DFT results

Formula; Case; Theory; Remark; Result
InGaZnO4 glass; reaction In-O + NH3 → In-NH2 + H-O of one molecule with one In-O bond, lowest among the bonds of this kind examined; r2SCAN on r2SCAN+rVV10 geometries; "the same calculation in r2SCAN+rVV10 missed its lab check on reaction energies; a learned potential made the glass; the search is unsure in glasses with a metal; the attacked bond doesn't fully break; includes a lasting rearrangement of the glass"; reaction energy relative to the gas-phase molecule and the pristine glass (negative = exothermic) 0.16 eV
α-cristobalite SiO2(101) with 4.9 single silanols per nm²; "reaction Sn-O-H* + InMe3 → Sn-O-InMe2* + CH4 (next cycle's ligand exchange; following O-H* + SnCl4 → O-SnCl3* + HCl and then O-SnCl3* + H2O → O-SnCl2(OH)* + HCl and then O-SnCl2(OH)* + H2O → O-SnCl(OH)2* + HCl and then O-SnCl(OH)2* + H2O → O-Sn(OH)3* + HCl; the grafted Sn is bonded to one O and one OH of the surface), 1.63 nm² cell"; r2SCAN+rVV10; "not checked against measurements; other bonds change too; the starting surface has a lower form"; "ΔE_rxn (separated reactants → separated products) -1.79 eV; E(adsorbed products before desorption) − E(separated reactants) -1.93 eV; ΔE for desorption of the volatile product 0.14 eV"